First-principles data

1. dissociation of adsorbed CH₃OH into adsorbed CH₂OH and H on Ir(111) at an EtCp precoverage of 1.9 nm⁻², simulation cell of 1.61 nm² in the surface plane: RPBE//rev-vdW-DF2 (remark: the reactant is unbound in this method, so this means little) activation barrier from the adsorbed reactant 0.84 eV